DFT results

According to r²SCAN, tetragonal GaMg5Pt4 (No. 123) has a Re εr at 633 nm wavelength of -20 and an ε2 at 633 nm of 16.